First-principles data

Crystal; System; Functional; Remark; Result
gas-phase reaction SnCl4(OMe2) → SnCl4 + Me2O; -; CCSD(T)//PBE0-D3(BJ); not checked against measurements; enthalpy of bond dissociation at 298 K 36.4 kJ mol⁻¹
gas-phase reaction CoCp(C2H4)(CO) → CoCp(CO) + C2H4; -; ωB97M-V//PBE0-D3(BJ); "this method missed its lab check; unsure, as CCSD(T) disagrees"; "enthalpy of bond dissociation at 298 K 84.3 kJ mol⁻¹; ΔG_r at 298 K and 1 bar 29 kJ mol⁻¹; ΔG_r at 500 K and 1 bar -9 kJ mol⁻¹; ΔG_r at 700 K and 1 bar -46 kJ mol⁻¹"
gas-phase reaction PbEt2 → PbEt + Et; -; ωB97M(2)//PBE0-D3(BJ); -; enthalpy of bond dissociation at 298 K 166.5 kJ mol⁻¹
the gas-phase reaction ZnCl2(NCMe) → ZnCl2 + MeCN; NCMe: acetonitrile; r2SCAN-D4//PBE0-D3(BJ); not checked against measurements; enthalpy of bond dissociation at 298 K 60.7 kJ mol⁻¹